H interstitial in 10:1:1 (In:Ga:Zn) amorphous In-Ga-Zn oxide, 177-atom sample no. 1; HISS + transition-state theory with r2SCAN prefactors (remark: a learned potential made the glass; the activation energy is too high, to judge by measurements); log D$_{0}$ (base 10, D$_{0}$ in cm²/s) from the Arrhenius relation D = D$_{0}$ exp(-E$_{a}$/kT), q = +1, 100 to 400 °C -1.1
oxygen vacancy in amorphous gallium–zinc oxide (Ga:Zn atomic ratio 5:1), 174-atom sample no. 7; DD-PBE0 + transition-state theory with r2SCAN prefactors (remark: a learned potential made the glass; not checked against measurements); log D$_{0}$ (base 10, D$_{0}$ in cm²/s) from the Arrhenius relation D = D$_{0}$ exp(-E$_{a}$/kT), q = +2, 100 to 400 °C -1.8
oxygen vacancy (V_O) in amorphous InGaZnO$_{4}$ quenched at 270 K/ps, 168-atom sample no. 1; HSE06 (relaxed in HSE06) + transition-state theory with r2SCAN prefactors (remark: a learned potential made the glass; not checked against measurements; corrected for the glass's own relaxation); log D$_{0}$ (base 10, D$_{0}$ in cm²/s) from the Arrhenius relation D = D$_{0}$ exp(-E$_{a}$/kT), q = +2, 100 to 400 °C -0.2
interstitial H in amorphous In-Ga-Zn oxide (In:Ga:Zn = 3:2:1), 174-atom sample no. 5; HSE06 + transition-state theory with r2SCAN prefactors (remark: a learned potential made the glass; the activation energy is too high, to judge by measurements); log D$_{0}$ (base 10, D$_{0}$ in cm²/s) from the Arrhenius relation D = D$_{0}$ exp(-E$_{a}$/kT), q = +1, 100 to 400 °C -2.5
oxygen vacancy (V_O) in amorphous indium gallium zinc oxide with In:Ga:Zn = 3:1:1, 168-atom sample no. 6; HSE06 + transition-state theory with r2SCAN prefactors (remark: a learned potential made the glass; not checked against measurements); log D$_{0}$ (base 10, D$_{0}$ in cm²/s) from the Arrhenius relation D = D$_{0}$ exp(-E$_{a}$/kT), q = +2, 100 to 400 °C 0.3
oxygen vacancy in amorphous indium–gallium oxide (In:Ga atomic ratio 1:2), 180-atom sample no. 3; HSE06 + transition-state theory with r2SCAN prefactors (remark: a learned potential made the glass; not checked against measurements); log D$_{0}$ (base 10, D$_{0}$ in cm²/s) from the Arrhenius relation D = D$_{0}$ exp(-E$_{a}$/kT), q = +2, 100 to 400 °C -1.0
oxygen vacancy in amorphous indium–gallium oxide (In:Ga atomic ratio 1:1), 180-atom sample no. 1; r2SCAN + transition-state theory (remark: a learned potential made the glass; not checked against measurements); log D$_{0}$ (base 10, D$_{0}$ in cm²/s) from the Arrhenius relation D = D$_{0}$ exp(-E$_{a}$/kT), q = +2, 100 to 400 °C -1.9